Simulation summary

When ScNi<sub>2</sub>P<sub>2</sub> [I4/mmm] is calculated with GGA-PBEsol, the atomic volume is 12.7 A^3/atom. When HfPd2Au6 [C2/m] is calculated with r²SCAN, the ΔH<sub>f</sub> is -0.35 eV/atom. When Au<sub>4</sub>In<sub>4</sub>SnBi<sub>3</sub> [Pm] is calculated with HSEsol, the atomic volume is 25.1 A^3/atom. We ran HSE on FeCo<sub>2</sub>InN [P4/mmm] and found that its highest spin moment of any atom is 2.447 Bohr magnetons. We ran r²SCAN on magnesium incorporated on the lithium sublattice (Mg<sub>Li</sub>) in KLiCu<sub>2</sub>Br<sub>4</sub> [I222] (1 in 4) and found that its a-axis lattice constant is 6.842 angstrom, its unit-cell parameter b is 7.706 angstrom, its lattice constant c is 8.446 angstrom, its ⟨d<sub>NN</sub>⟩ (dopant site, 4-fold coordination) is 2.539 angstrom and its relative change in volume per atom is -0.036 %. When manganese incorporated on the cobalt sublattice (Mn<sub>Co</sub>) in IrCo<sub>2</sub>Ni [P4/mmm] (12.5% Mn) is calculated with r²SCAN, the D(E) averaged from about 0.4 eV below to about 0.4 eV above E<sub>F</sub> is 0.846 states/eV per atom, the spin polarization P close to the Fermi level is -32.44 %, the total magnetization of the cell is 23.43 Bohr magnetons and the highest spin moment of any atom is 3.631 Bohr magnetons. When the AuCoO<sub>2</sub> (11-20) surface [R-3m] (10.0 Å film) is calculated with r²SCAN, the average nearest-neighbour interatomic distance is 1.932 angstrom, the height difference between the highest and lowest nuclei in the film is 8.654 angstrom and the minimum interatomic distance is 1.840 angstrom. When a neutral fluorine interstitial defect (F<sub>i</sub>) in Ca<sub>2</sub>AsI [R-3m] (28-atom cell, from the pure elements) is calculated with r²SCAN, the defect formation energy is -2.97 eV. When FeNi<sub>3</sub>Ga<sub>12</sub> [Amm2] is calculated with GGA-PBEsol, the ρ is 7.207 g/cm³, the average nearest-neighbour interatomic distance is 2.358 angstrom, the a-axis lattice constant is 6.496 angstrom, the unit-cell parameter b is 8.613 angstrom, the lattice constant c is 8.801 angstrom and the mean Ni–neighbor distance (9 nearest neighbors) is 2.460 angstrom. When an atomically thin sheet of Hf<sub>3</sub>TiSe<sub>8</sub> [P2/m] (1 layer) is calculated with HSEsol, the calculated E<sub>gap</sub> is 0.79 eV. We ran SevenNet-l3i5 (machine-learned potential) on HfTa2MoC3 [R3m] and found that its ΔH<sub>f</sub> is -0.52 eV/atom. We ran optPBE-vdW on the (100) surface of Ag2HgGeSe4 [I-42m] (11.8 Å film) and found that its E<sub>vac</sub> − E<sub>VBM</sub> is 6.03 eV.